Calculated properties

CaCo2As2 [I4/mmm], (101) surface, 3.7 Å film; DFT (PBEsol); density of states within about 0.2 eV of the Fermi energy: 0.741 states/eV per atom; maximum atom-resolved spin moment: 0.000 μB
FeSb$_{2}$ (iron diantimonide) [No. 58], (001) face, 6.2 Å slab; DFT (PBE) (remark: doubtful); density of states within about 0.2 eV of the Fermi energy: 0.890 states/eV per atom
CoNiGeSi [P21], (100) surface, 9.0 Å film; DFT (PBEsol); density of states within about 0.2 eV of the Fermi energy: 0.531 states/eV per atom
orthorhombic dimolybdenum carbide(010) surface, 9.1 Å slab; DFT (PBE); density of states within about 0.2 eV of the Fermi energy: 0.712 states/eV per atom
Pd$_{2}$Au$_{3}$Ag(100) surface [No. 12], 6.9 Å slab; r2SCAN meta-GGA (remark: doubtful); density of states within about 0.2 eV of the Fermi energy: 0.427 states/eV per atom
NbS$_{2}$ (niobium disulfide) [No. 194], atomically thin sheet, 3-layer; DFT (PBEsol); density of states within about 0.2 eV of the Fermi energy: 0.828 states/eV per atom
TaNb2Al9 [Immm], (001) surface, 17.2 Å film; DFT-LDA; density of states within about 0.2 eV of the Fermi energy: 0.346 states/eV per atom
rock-salt ScC [Fm-3m]; WC; density of states within about 0.2 eV of the Fermi energy: 0.710 states/eV per atom; Fermi velocity averaged over the Fermi surface: 5.655 10⁵ m/s